intermetallic HoIrSn in #189 by DFT-r2SCAN => root mean square Fermi velocity 3.70 10⁵ m/s, unscreened plasma frequency along a 2.89 eV, b-axis plasma frequency 2.89 eV, plasma frequency along the c axis 4.28 eV
intermetallic UNiIr$_{2}$ in #123 by DFT-r2SCAN => root mean square Fermi velocity 2.25 10⁵ m/s, unscreened plasma frequency along a 3.38 eV, b-axis plasma frequency 3.38 eV, plasma frequency along the c axis 2.79 eV
BaZn2Al5 in Immm by DFT-r2SCAN => root mean square Fermi velocity 8.18 10⁵ m/s, unscreened plasma frequency along a 5.87 eV, b-axis plasma frequency 3.22 eV, plasma frequency along the c axis 4.07 eV
Y3Ni5Al19 in Cmcm by DFT-r2SCAN => root mean square Fermi velocity 4.27 10⁵ m/s, unscreened plasma frequency along a 3.76 eV, b-axis plasma frequency 2.30 eV, plasma frequency along the c axis 1.81 eV
intermetallic Co$_{2}$Al$_{3}$ in #164 by DFT-r2SCAN => root mean square Fermi velocity 4.04 10⁵ m/s
LaAl5 in Cmcm by DFT-r2SCAN => root mean square Fermi velocity 5.70 10⁵ m/s, unscreened plasma frequency along a 4.47 eV, b-axis plasma frequency 3.11 eV, plasma frequency along the c axis 4.97 eV
intermetallic Cu$_{15}$Al$_{4}$Sn in #123 by DFT-r2SCAN => root mean square Fermi velocity 9.99 10⁵ m/s, unscreened plasma frequency along a 7.87 eV, b-axis plasma frequency 7.87 eV, plasma frequency along the c axis 6.75 eV
intermetallic MnFe$_{3}$Al$_{4}$ in #139 by DFT-r2SCAN => root mean square Fermi velocity 3.53 10⁵ m/s, unscreened plasma frequency along a 3.38 eV, b-axis plasma frequency 3.38 eV, plasma frequency along the c axis 3.25 eV